Calculated properties

Within r2SCAN+rVV10, a sheet of CoTeBr (C2/m) (3 layers) is found to have an electron affinity of 4.5 eV.
Sr₂SiF₈ (C2/m, no. 12) was studied in r2SCAN+SOC (remark: doubtful: it includes the strain energy of another functional's geometry), where its formation energy equals -3.9 eV per atom.
Within HSE06, ordered NaSn₀.₅Ge₀.₅F₂Br (Pm, no. 6) is found to have a mean distance from Sn to its 4 nearest neighbours of 2.340 Å and a mean distance from Ge to its 4 nearest neighbours of 2.260 Å.
Within r2SCAN+SOC, Pb_{Sn} in α-tin (1 in 32) is found to have a density of states within about 0.4 eV of the Fermi level of 0.072 states/eV per atom.